Calculated properties

Within HSE06 on r2SCAN+rVV10 geometries, a 3-layer stack of WSi2N4 in AbBcBbA BcCaCcB AbBcBbA stacking (atomic planes listed from the bottom, A/B/C for anions and a/b/c for cations) (remark: not checked against measurements) is found to have a calculated energy band gap of 2.58 eV. Sc-doped wurtzite AlN with Sc on 25% of cation sites ((0001) film, in-plane biaxial strain -1%, a single quasi-random Al36Sc12N48 configuration, best (lowest) unconstrained path found for reversing P in 48 f.u.) was studied in HSE06 on r2SCAN+rVV10 geometries, where its calculated energy band gap (at the transition state) equals 4.65 eV.